DFT results

HSE12 run on In2AsP (space group P4/mmm), 3 + 3 superlattice finished: mean density of states in a window of roughly ±0.4 eV centred on E_F = 0.349 states/eV per atom